| formula | symmetry | case | functional | remark | result |
|---|---|---|---|---|---|
| silylated α-cristobalite SiO$_2$(101) (OSiMe3 coverage 2.4 nm⁻², OH coverage 2.4 nm⁻²) | - | band of the O-H stretch of OH bonded to Si (2 modes per cell) at the reacting site before the step O-H* + HfCl4 → O-HfCl3* + HCl, in-plane cell area of 1.6 nm² | r²SCAN+rVV10 | such values missed their lab check in r2SCAN+rVV10; one of several forms of this termination | harmonic wavenumber (intensity-weighted mean) 3793 cm-1; anharmonic wavenumber (Morse estimate) 3605 cm-1; harmonic wavenumber with D in place of H 2762 cm-1 |
| amorphous InGaZnO$_4$ surface with 6.9 OH groups per nm² | - | band of the bend of OH bonded to Ga and In (mixed with the antisymmetric deformation of SiH3 bonded to O; the higher in wavenumber of 2 such; 2 modes per cell) at the reacting site before the step O-H* + O-SiH3* → (O)2SiH2* + H2 (earlier: SiH3(NiPr2) binds at O-H and loses NiPr2 as HNiPr2), in-plane cell area of 1.2 nm² | DFT-PBEsol | such values missed their lab check in r2SCAN+rVV10; one small patch, and a learned potential made the glass | harmonic wavenumber (intensity-weighted mean) 941 cm-1 |
| hydroxylated monoclinic HfO2(-111), with 2.3 terminal OH and 2.3 bridging OH per nm² | - | band of the Hf-O stretch of O bonded to Hf and Si (one mode per cell) at the reacting site after the step O-H* + SiMe3Cl → O-SiMe3* + HCl, 1.3 nm² cell | rev-vdW-DF2 | such values missed their lab check in r2SCAN+rVV10; the product may have lower forms; less sure, as it couples to atoms that were held | harmonic wavenumber 408 cm-1 |
| ZrHfO$_4$ | #7 | silicon at the hafnium position paired with magnesium at the hafnium position, polar orthorhombic phase, Hf and Zr in alternate (001) planes, charge -2, C1 symmetry, local vibrational mode: the 3rd highest of 3, mostly of atoms other than the defect's Si | PBEsol at r²SCAN's lattice | its lab check passed, but had no case like this | harmonic wavenumber 814 cm-1 |